crystal  space group  functional  softest optical mode frequency at q = 0 (negative if unstable) [1/cm]
SrCaMg₄Bi₄  P2/m  SevenNet-l3i5 (machine-learned potential)  34.76
NbWS₃Se  P3m1  GFN1-xTB (tight binding)  15.49